1. lead solute at the Σ5 (310)[001] coincidence-site-lattice symmetric tilt boundary in bcc molybdenum, solute on the Mo site 1.2 Å away from the interface plane, boundary area of 0.78 nm² per solute atom: r²SCAN (remark: this method missed its lab check) energy of the segregated solute minus that of the solute on a substitutional site in bulk Mo -0.76 eV
2. reaction Ni(CH2CHCH2)(Cp)* → Ni(cyclo[CCHCHCHCH])(CH2CHCH2)* + H* on Ni-terminated δ-Ni2Si(100) (axes b < a < c) precovered with 13.4 Si per nm², in-plane cell area 1.05 nm²: optB88-vdW//rev-vdW-DF2 (remark: the same calculation in rev-vdW-DF2 missed its lab check on clean surfaces' barriers; the surface itself rearranges; DFT didn't follow the whole path; it binds differently on the clean surface) transition-state energy relative to that on the clean surface, both referenced to the gas phase 0.54 eV
3. amorphous indium-zinc oxide (2:1 In:Zn), O atom (bonded to 4 In; to 3 In without the defect; 3.58 Å from the defect) at an O vacancy (charge +2; the missing O was bonded to 2 In and 1 Zn; nearest metals In at 2.1 Å, Zn at 2.4 Å, In at 3.0 Å, Zn at 3.0 Å and In at 3.2 Å): r²SCAN (remark: not checked against measurements; a learned potential made the glass; includes a lasting rearrangement of the glass; without the cell's charged background, about 0.2 eV higher per unit of positive charge; with the core hole its sign may differ) ΔEB(O 1s, initial state) with respect to the pristine-film O average 0.53 eV, change in the atom's initial-state O 1s binding energy on introducing the defect 0.10 eV
4. IrCl(CO)3 adsorbed on Ir(111) precovered with 5.8 NH per nm², 1.03 nm² cell: optB88-vdW//rev-vdW-DF2 (remark: the same calculation in rev-vdW-DF2 missed its lab check on clean surfaces; a bond is so stretched that an adsorbate may be little more than its pieces; the layer rearranges into a higher form than its reference, and a lower one may exist) adsorption energy E_ads (negative = bound) -2.78 eV
5. clean GaAs(110) surface, C atom (bonded to 3 H and Si; one of 2 alike) of intact adsorbed SiMe2(NMe2)2, adsorbate coverage of 0.74 per nm²: PBEsol ΔSCF on r²SCAN+rVV10 geometries (remark: not checked against measurements) ΔEb(C 1s) vs. C bound to 3 H and one Si in gaseous (CH3)2Si[N(CH3)2]2 -0.06 eV
6. monoclinic ZrO2 [P21/c, no. 14], (Cl_O + V_O) complex, charge 0, spin 1/2, on the O site with 3 Zr at a mean 2.09 Å and the O site with 3 Zr at a mean 2.09 Å, about C1 symmetry, nucleus: Zr with 7 O at 2.07 to 2.27 Å, 3.09 Å from the atom with the most spin: DD-PBE0 on HSE06 geometries (remark: hardly checked against measurements for such a metal; much of the isotropic part may be the PAW potential's error; the isotropic part is numerically unsure by about 3 MHz; the orbital term is left out, and may be large; the isotropic part lacks core polarization) isotropic ⁹¹Zr HFCC 32.6 MHz
7. antipolar orthorhombic (Pbca) HfO2 co-doped with 6.25 cat.% La and 6.25 cat.% Nb, Hf28La2Nb2O64 SQS supercell, one configuration, matched to the polar phase's (001) plane at +2% biaxial strain, own lowest-energy orientation: r²SCAN (remark: not checked against measurements) total energy difference with respect to the Pca2_1 ferroelectric film -9.0 meV per formula unit
8. α-cristobalite SiO2(101) with 4.9 single silanols per nm², reaction Y-O-H* + SiH(NMe2)3 → Y-O-SiH(NMe2)2* + HNMe2 (next cycle's ligand exchange; following O-H* + YCp3 → O-Y(C5H5)2* + CpH and then O-Y(C5H5)2* + H2O → O-Y(C5H5)(OH)* + CpH and then O-Y(C5H5)(OH)* + H2O → O-Y(OH)2* + CpH; the grafted Y is bonded to three O and one OH of the surface), 1.63 nm² cell: r²SCAN+rVV10 (remark: a surface group had already gained or lost an atom, unlike in the equation; the reference surface relaxed to a lower form; the starting fragment isn't quite the equation's) ZPE(TS) − ZPE(adsorbed reactants) -0.05 eV, ΔZPE (separated reactants → transition state) -0.04 eV, ΔZPE of adsorption prior to reaction 0.01 eV, ΔE_ZPE of reaction, separated products minus separated reactants 0.04 eV
9. ZrB2 [P6/mmm, no. 191], C interstitial migration, C kick-out mechanism replacing B, rate-limiting saddle for three-dimensional diffusion, C with 2 B and 2 Zr neighbours: r²SCAN minimum C-B distance 1.58 Å, minimum C-Zr distance 1.97 Å, shortest distance from C to any B site of the undistorted host lattice 1.56 Å, jump length λ of the carbon atom 1.99 Å
10. MgF2 [P42/mnm, no. 136], rutile-type structure, uniaxial tension along [001], other stresses relaxed: r²SCAN stiffness of the softest long-wavelength acoustic mode at a tensile strain of 15% 16.3 GPa, stiffness of the softest long-wavelength acoustic mode at a tensile strain of 17.5% 13.4 GPa
11. In-Ga-Zn oxide (amorphous, 5:1:3 metal atomic ratio), O atom (bonded to 2 In and 2 Zn; 2.84 Å from the defect) at interstitial H (charge -1; as H on metal; nearest metals Zn at 1.7 Å, In at 1.9 Å, Zn at 2.6 Å, In at 3.2 Å and In at 3.3 Å): HSE06 on r²SCAN geometries (remark: such values missed their lab check; a learned potential made the glass; usually not the lowest form at this charge; includes a lasting rearrangement of the glass) oxygen-17 quadrupolar coupling C_Q 2.64 MHz
12. alpha-Al2O3 [R-3c, no. 167], (La_Al + Zr_Al) complex, charge +2, spin 1/2, about C1 symmetry, nucleus: O with 4 Al at 1.88 to 2.24 Å and 1 O at 2.09 Å, with the most spin: r²SCAN on HSE06 geometries (remark: in a test radical the isotropic part was over 25% off the all-electron value) ¹⁷O isotropic hyperfine coupling constant -76.8 MHz, anisotropic ¹⁷O hyperfine coupling constant b (A∥ = a + 2b) -75.7 MHz
13. pristine AlN(10-10), ordered monolayer of the phosphonic acid C6H2F5O3P (R-PO(OH)2 → RPO3H* + H*, R = pentafluorophenyl, H* on a surface anion), 4.32 × 10¹⁴ molecules/cm², 2 per cell: BEEF-vdW on rev-vdW-DF2 geometries (remark: this kind of calculation missed its lab check; such changes were mostly too negative; protons moved, so the layer isn't quite the equation's product; the molecules pull a cation off the surface, and may etch it) surface-dipole contribution to the work function change on coating (vacuum-level step, no band bending) 1.01 eV
14. gas-phase oxidative addition Ir(EtCp) + GeH4 → IrH(EtCp)(GeH3): ωB97X-D3(BJ) entropy of reaction at 298 K and 1 bar -162.6 J/(mol K), zero-point vibrational energy contribution to the heat of reaction 8.7 kJ mol⁻¹
15. atomic H adsorbed on Rh(211) precovered with 2.2 (EtCp) per nm², 1.78 nm² cell: RPBE//rev-vdW-DF2 (remark: the same calculation in rev-vdW-DF2 missed its lab check on clean surfaces; the search may have missed a lower arrangement of the layer) E_f [reference species: H2(g)] -0.31 eV
16. single Sn_ad on W(110) + 0.5 ML O (2×1 adlayer in 3-fold hollows), no chemical reaction with the support: RPBE (remark: the same calculation in r2SCAN+rVV10 missed its lab check) energy released on adsorbing a free atom from vacuum (positive if exothermic) 2.83 eV